DFT results

* Al3CuSi2Y3 in P-62m, #189, (10-10) surface, 5.9 Å slab: HSE06 calculated band gap 0.00 eV
* Fe4Pd4Rh in I4/mmm, #139, (100) surface, 7.9 Å slab: HSE06 calculated band gap 0.00 eV
* AlRh3 in I4/mmm, #139, (100) surface, 3.8 Å slab: HSE06 calculated band gap 0.00 eV
* CaGePdZn2 in Imm2, #44, (100) surface, 4.1 Å slab: TASK calculated band gap 0.00 eV
* CeSbTe, (001)-oriented slab, ≈9 Å thick, Te → S substitution at the outermost Te sites: WC calculated band gap 0.00 eV
* VCo3Ga2 in P4/mmm, (110) surface, 11.4 Å film: HSE06 calculated band gap 0.00 eV
* GaRh6Sc5 in Immm, #71: HSE06 calculated band gap 0.00 eV
* BaBi2CaLi2 in C2/m, #12: HSE06 calculated band gap 0.69 eV